Within hybrid DFT (HSE06), a single H substituting for one O in amorphous In–Zn oxide of composition In:Zn = 1:2 (mean over 4 sites with 1 In + 3 Zn around the site) (remark: a learned potential made the glass; not checked against measurements) is found to have a ΔE per H for filling the vacancy from H2(g), q = 0 (empty) → +1 (filled), E_F = E_CBM (negative = favorable) of -0.56 eV and a ΔE per H for filling the vacancy from H2(g), q = +2 (empty) → +1 (filled), E_F = E_CBM (negative = favorable) of -0.29 eV.